First-principles data

crystal, case, functional, remark, result
Nb–O bond cleavage in NbO(OH)2-ONbO(OH)2 (a cluster model of Nb2O5) by HF together with H3O⁺ in aqueous solution, "3 further explicit waters, etchant at 1 mol/L, its parts already together, a path on which the metal first binds the new group", LC-ωPBE-D3(BJ)/SMD//B3LYP-D4, "this method missed its lab check; the metal has fewer neighbors than in many solids, so may react far more easily than its film; the metal may hold too few waters; ωB97M-V's barriers on metals are below measured ones; forms with a further bridge, which can be much lower, were left out", Gibbs energy of activation at 25 °C taken as the largest increase from the reactants or any preceding minimum 31.7 kJ mol⁻¹; log10 of the Eyring rate constant per bond (s⁻¹) at 25 °C and 1 M preassociated etchant 7.2
"aqueous etch step in which H2O, aided by ethylenediamine (en), breaks the Si-O bond of the SiO2 model cluster Si(OH)2F-OSi(OH)3", "3 further explicit waters, etchant at 1 mol/L, associative path", LC-ωPBE-D3(BJ)/SMD//B3LYP-D4, this method missed its lab check, Gibbs energy of activation at 25 °C taken as the largest increase from the reactants or any preceding minimum 45.8 kJ mol⁻¹; lg(k/s⁻¹) per bond from Eyring theory at 25 °C and c(etchant) = 1 mol/L 4.8
oxidative attack of aqueous HO2⁻ on the Ge–Si bond of the GeH(GeH3)2–SiH3 cluster model of SiGe, "3 further explicit waters, etchant at 1 mol/L, multistep oxidation", ωB97M-V/SMD//B3LYP-D4, this method missed its lab check; ωB97M-V's barriers for Ge and SiGe are far above those from measured etch rates, "Gibbs energy of activation at 25 °C taken as the largest increase from the reactants or any preceding minimum 45.9 kJ mol⁻¹; lg(k/s⁻¹) per bond from Eyring theory at 25 °C and c(etchant) = 1 mol/L 4.8; common logarithm of the per-bond second-order rate constant k_2 in L mol⁻¹ s⁻¹ (Eyring theory, 25 °C, infinite dilution) 4.8"
aqueous cleavage of the Ge-S bond of Ge(OH)3-SGeH3 (a cluster model of sulfur-passivated germanium) by HF with H3O⁺, "3 further explicit waters, etchant at 1 mol/L, its parts already together, associative path", PBE0-D3(BJ)/SMD//B3LYP-D4, this method missed its lab check, Gibbs energy of activation at 25 °C taken as the largest increase from the reactants or any preceding minimum 66.4 kJ mol⁻¹; log10 of the Eyring rate constant per bond (s⁻¹) at 25 °C and 1 M preassociated etchant 1.2
"Si(OH)2F–OSiH3 + H3O⁺(aq) (Si–O acid hydrolysis, SiO2 cluster model)", "no further explicit waters, etchant at 1 mol/L, associative path", r2SCAN-D4/SMD//B3LYP-D4, "this method missed its lab check; with so few waters the separated reactants lie too high, so the etchant seems too reactive", Gibbs energy of activation at 25 °C taken as the largest increase from the reactants or any preceding minimum 85.2 kJ mol⁻¹; lg(k/s⁻¹) per bond from Eyring theory at 25 °C and c(etchant) = 1 mol/L -2.1
aqueous oxidation of the Si-Si bond of SiH(GeH3)2-SiH3 (a cluster model of SiGe) by peracetic acid, "3 further explicit waters, etchant at 1 mol/L, one-step oxidation", r2SCAN-D4/SMD//B3LYP-D4, this method missed its lab check, Gibbs energy of activation at 25 °C taken as the largest increase from the reactants or any preceding minimum 74.1 kJ mol⁻¹; lg(k/s⁻¹) per bond from Eyring theory at 25 °C and c(etchant) = 1 mol/L -0.2
"H3PO4-assisted hydrolysis of the Si–N bond of Si(OH)-NH at a corner of the Si4(NH)6 cage (silicon nitride cluster model, other corners H-terminated) in aqueous solution", "3 further explicit waters, etchant at 1 mol/L, an alternative to the lowest path found, associative path", LC-ωPBE-D3(BJ)/SMD//B3LYP-D4, this method missed its lab check; ωB97M-V's Si-N barriers are far below those from measured etch rates, Gibbs energy of activation at 25 °C taken as the largest increase from the reactants or any preceding minimum 35.9 kJ mol⁻¹
the aqueous cleavage of the Si-C bond of Si(OH)3-CH(SiH3)2 (a cluster model of SiC or SiCO) by HF2⁻, "3 further explicit waters, etchant at 1 mol/L, associative path", ωB97M-V/C-PCM//B3LYP-D4, this method missed its lab check, Gibbs energy of activation at 25 °C taken as the largest increase from the reactants or any preceding minimum 116.2 kJ mol⁻¹; lg(k/s⁻¹) per bond from Eyring theory at 25 °C and c(etchant) = 1 mol/L -7.6
aqueous oxidation of the Si-Si bond of SiH(OH)-SiH2 in the ring SiH(OH)(SiH2)3 (a cluster model of amorphous silicon) by HO2⁻, "3 further explicit waters, etchant at 1 mol/L, multistep oxidation", ωB97M-V/C-PCM//B3LYP-D4, this method missed its lab check, Gibbs energy of activation at 25 °C taken as the largest increase from the reactants or any preceding minimum 23.6 kJ mol⁻¹; lg(k/s⁻¹) per bond from Eyring theory at 25 °C and c(etchant) = 1 mol/L 8.7
Si–Si bond cleavage by water in the Si cluster model Si(SiH3)2(OH)-SiH3 in the aqueous phase, "6 further explicit waters, in pure water, an alternative to the lowest path found, associative path", ωB97M-V/C-PCM//B3LYP-D4, this method missed its lab check, Gibbs energy of activation at 25 °C taken as the largest increase from the reactants or any preceding minimum 111.6 kJ mol⁻¹
OH⁻ attack on cluster-modeled low-k organosilicate (Si(OSiH3)2(OH)-CH3) in water with Si-C bond rupture, "3 further explicit waters, etchant at 1 mol/L, associative path", r2SCAN-D4/SMD//B3LYP-D4, this method missed its lab check, Gibbs energy of activation at 25 °C taken as the largest increase from the reactants or any preceding minimum 139.5 kJ mol⁻¹; lg(k/s⁻¹) per bond from Eyring theory at 25 °C and c(etchant) = 1 mol/L -11.6
attack of aqueous OH⁻ on the SiGe cluster model SiH2(OH)-Si(SiH3)2GeH3 with cleavage of the Si–Si bond, "3 further explicit waters, etchant at 1 mol/L, associative path", PBE0-D3(BJ)/SMD//B3LYP-D4, this method missed its lab check, Gibbs energy of activation at 25 °C taken as the largest increase from the reactants or any preceding minimum 61.3 kJ mol⁻¹; lg(k/s⁻¹) per bond from Eyring theory at 25 °C and c(etchant) = 1 mol/L 2.1